At the r²SCAN+rVV10 level, one Br atom on free-standing graphene with an N-substituted divacancy (4 rim atoms replaced) (transition-state structure for through-plane transport) (remark: within the noise) shows a partial-Hessian harmonic wavenumber of the guest, 3rd highest mode, imaginary reported as negative of -77 cm-1.
At the r²SCAN+rVV10 level, one H atom on free-standing monolayer 1H-WSe$_{2}$ lacking two Se atoms, one from each face and as near each other as possible (transition-state structure for through-plane transport) shows a maximum guest harmonic frequency in the rigid-sheet approximation of 1934 cm-1, a 2nd highest harmonic normal-mode frequency of the guest with all host atoms fixed of 1666 cm-1 and a partial-Hessian harmonic wavenumber of the guest, 3rd highest mode, imaginary reported as negative of -756 cm-1.
At the r²SCAN+rVV10 level, one Se atom on free-standing graphene with a divacancy rebuilt as three pentagons and three heptagons (at the transition state for passing through) (remark: bonds of the sheet break open) shows a maximum guest harmonic frequency in the rigid-sheet approximation of 418 cm-1 and a 2nd highest harmonic normal-mode frequency of the guest with all host atoms fixed of 356 cm-1.
At the r²SCAN+rVV10 level, one Se atom on free-standing monolayer 1H-MoS$_{2}$ lacking two S atoms, one from each face and as near each other as possible (transition-state structure for through-plane transport) (remark: bonds of the sheet break open) shows a maximum guest harmonic frequency in the rigid-sheet approximation of 314 cm-1, a 2nd highest harmonic normal-mode frequency of the guest with all host atoms fixed of 313 cm-1 and a partial-Hessian harmonic wavenumber of the guest, 3rd highest mode, imaginary reported as negative of -128 cm-1.
According to r²SCAN+rVV10, one H atom on free-standing monolayer 1H-MoS2 with two S vacancies, one in each face and as close as they can be (at the transition state for passing through) has a maximum guest harmonic frequency in the rigid-sheet approximation of 1826 cm-1, a 2nd highest harmonic normal-mode frequency of the guest with all host atoms fixed of 1746 cm-1 and a partial-Hessian harmonic wavenumber of the guest, 3rd highest mode, imaginary reported as negative of -697 cm-1.